Calculated properties

Ru2Al3 (I4/mmm), carbon trapped by the aluminum vacancy, most favorable of the nonequivalent Al sites, C surrounded by 4 Ru and 1 Al atoms
functional: r2SCAN
C LVM energy (lowest of 3 modes, fixed host): 64 meV
C LVM energy (middle of 3 modes, fixed host): 67 meV
highest vibrational mode energy ħω of C (host atoms fixed): 67 meV

SiClI* dissociation to SiCl* + I* over Si-terminated HfSi(210) (lattice constants b < c < a)
functional: RPBE//rev-vdW-DF2
remark: not checked against measurements
reaction energy E_rxn, non-interacting separate adsorbates: -0.24 eV

TiSi (Pnma), Sc diffusion via vacancies, Ti-site substitution plus Ti vacancy, b < c < a cell convention
functional: RPBE on r²SCAN geometries
remark: not checked against measurements; activation energies built on it missed their lab check
migration energy along [010]: 2.99 eV
upper bound on the 3D migration barrier: 3.40 eV
peak energy of the highest impurity–vacancy exchange step, measured from the most strongly bound impurity–vacancy pair: 2.92 eV

non-crystalline In–Ga–Zn oxide with [In]:[Ga]:[Zn] = 2:1:3, O atom (bonded to 1 In, 1 Ga and 1 Zn at 1.93 to 2.13 Å), defect-free quenched configuration #3
functional: HSE06 on r²SCAN geometries
remark: such values missed their lab check; a learned potential made the glass
¹⁷O C_Q: -3.07 MHz

W(110) (clean), band of the antisymmetric deformation of CH3 bonded to N (the lower in wavenumber of 2 such; 2 modes per cell) at the reacting site after the step SiMe3(NMe2) → SiMe3* + NMe2*, supercell cross-section 1.1 nm²
functional: PBEsol
remark: not checked against measurements; the product may have lower forms
IR intensity per cell with the field normal to the surface: 0.2 km/mol

amorphous In-Ga-O with In:Ga = 1:2, O atom (of a hydroxyl; neighbours Ga at 1.87 Å (which has 5 O), In at 2.18 Å (6 O); H at 0.984 Å; 0.98 Å from the defect) at interstitial H (charge +1; as a hydroxyl; nearest metals Ga at 2.5 Å, Ga at 2.6 Å, In at 2.7 Å, Ga at 2.7 Å and In at 2.9 Å)
functional: LAK with a full core hole on r²SCAN geometries
remark: such values missed their lab check; a learned potential made the glass; includes a lasting rearrangement of the glass
chemical shift of the O K absorption edge onset vs. the same atom with the defect absent: 1.22 eV
shift in the center of gravity of the O K-edge absorption relative to the same atom without the defect: 1.29 eV

β-Si3N4(0001) with 6.0 × 10¹⁴ F/cm² and 6.0 × 10¹⁴ NH/cm², etch step H(g) → H (on the site's own Si), with the surface's N-Si parted (the first reaction of H• near the Si-N back bond (to *NH) of (*N)2(*NH)SiF), supercell cross-section 1.50 nm²
functional: r²SCAN+rVV10
remark: the saddle may be that of another motion; so low a frequency is only rough
lower bound on the imaginary frequency of the transition state: 116 1/cm

reaction Ru(Me-amd)2(CO)2* → Ru(Me-amd)(CO)2* + Me-amd* on Ru(10-15) precovered with 23.6 B per nm², 1.69 nm² cell, Me-amd: N,N'-dimethylacetamidinate
functional: RPBE//rev-vdW-DF2
remark: the search may have missed a lower arrangement of the layer; the barrier may be too low, as DFT didn't follow the whole path
energy barrier for the surface reaction from the adsorbed initial state: 1.92 eV
activation energy of the reverse reaction from the separately adsorbed products: 5.43 eV
transition-state energy relative to the gas-phase reactant: 0.51 eV

diamond cubic Si (Fd-3m), Ge on Si's site next to interstitial Si, net spin 1 μB at charge +1 and 0 μB at charge 0, in a metastable form at charge 0
functional: HSE06
remark: one charge is never the lowest (negative U); it has rearranged away from the named sites; such energies were too low in their lab check
vertical luminescence energy for conduction-band electron capture, initial defect charge +1: 0.18 eV
vertical optical transition energy for electron ionization at q = 0: 0.73 eV
vertical emission energy for recombination of a valence band hole with the defect in charge state 0: 0.41 eV
vertical photoionisation energy for hole release from charge state +1: 0.96 eV

In–O bond cleavage in In(OH)F(H2O)-OIn(OH)2(H2O) (a cluster model of In2O3) by HF2⁻ in aqueous solution, 3 extra explicit H2O, [etchant] = 1 M, incoming ligand coordinates to the metal first
functional: ωB97M-V/SMD//B3LYP-D4
remark: this method missed its lab check; includes the metal's uptake of water; the metal may hold too few waters; forms with a further bridge, which can be much lower, were left out
Gibbs free energy of the product complex relative to the separated reactants at 25 °C: -65.8 kJ/mol

amorphous In-Zn-O with In:Zn = 1:1, O atom (bonded to 3 In and 1 Zn at 1.95 to 2.53 Å), defect-free quenched configuration #7
functional: HSE06 on r²SCAN geometries
remark: such values missed their lab check; a learned potential made the glass
¹⁷O C_Q: -2.35 MHz

rhombohedral BaTiO3, Mn at the Ba position
functional: r2SCAN
manganese Bader net charge at a total defect charge of +4: 2.05 e
manganese Bader net charge at a total defect charge of +1: 1.70 e

Cl diffusion along the fcc Ir Σ3[1-10](112) STGB
functional: RPBE
remark: the same calculation in r2SCAN missed its lab check
segregation energy relative to the most stable site in bulk Ir (negative = favourable): -1.47 eV

amorphous In-Zn-O with In:Zn = 1:3, H atom (of a hydroxyl; nearest O at 0.971 and 2.02 Å; its O has Zn at 2.01 Å (which has 4 O), Zn at 2.01 Å (5 O), Zn at 2.04 Å (4 O)) at interstitial H (charge +1; as a hydroxyl; nearest metals Zn at 2.2 Å, Zn at 2.3 Å, Zn at 2.5 Å, Zn at 2.7 Å and Zn at 2.7 Å)
functional: LAK on r²SCAN geometries
remark: such values missed their lab check, which had only other elements; a learned potential made the glass
²H C_Q: 0.278 MHz
electric field gradient asymmetry parameter: 0.05

aqueous cleavage of the Ge-O bond of GeH(GeH3)2-OH (a cluster model of germanium) by OH⁻, plus 3 explicit H2O, etchant conc. 1 M, proceeding associatively
functional: LC-ωPBE-D3(BJ)/SMD//B3LYP-D4
remark: this method missed its lab check; the change with temperature is unreliable
common logarithm of the transition-state theory (TST) rate per bond per second in 1 molar etchant at 80 °C: 5.4

AlH3I(ads) → AlH3(ads) + I(ads) on Al/Cu-terminated θ-CuAl2(101)
functional: harmonic transition-state theory on RPBE//rev-vdW-DF2
lg(k_fwd/s⁻¹) at 200 °C: 10.1
lg(k_fwd/s⁻¹) at 300 °C: 10.5
lg(k_fwd/s⁻¹) at 400 °C: 10.7
300 °C reverse rate constant per site at unit coverages, log10(k/s⁻¹): 8.1